[Cu(CH4N2O)(H2O)2]⁺ dissolved in water, distorted T-shaped, singlet, ligand bound by 1 carbonyl O; ligand, in any protonation state: urea | ωB97M-V/SMD//B3LYP-D4 with no outer waters | Wiberg bond order from Cu to the ligand's carbonyl O 0.22 | lowest Wiberg index between copper and an aqua ligand 0.06 | maximum copper–water bond order (Wiberg) 0.17